First-principles data

According to DFT (r2SCAN), the V_GaH_2 complex near the Al2O3/GaN(0001) interface (distance from interface 1 3.4 Å, within GaN, (0001) Ga-face in contact with Al2O3) (remark: one site in one model; not checked against measurements) has a binding energy (positive if bound) relative to 2 separate atoms of interstitial H 5.1 Å into the GaN (Fermi level at the CBM of GaN) of 7.01 eV.